Computed values

L12-ordered Au₃Cu; PET-MAD-S 1.6 (machine-learned potential) (remark: without LO-TO splitting); maximum zone-center phonon frequency (no LO-TO splitting): 151 cm^-1